α-Al2O3 in R-3c, Pb on Al's site, charge 0, spin 1/2, about C3 symmetry, nucleus: Pb with 6 O at 2.10 to 2.33 Å, part of the defect and with the most spin
functional: HSE06 hybrid DFT
remark: the isotropic part lacks core polarization
²⁰⁷Pb hyperfine tensor eigenvalue smallest in absolute value: 42409 MHz
intermediate principal value of the ²⁰⁷Pb hyperfine tensor, ordered by magnitude: 42409 MHz
²⁰⁷Pb hyperfine tensor eigenvalue largest in absolute value: 42539 MHz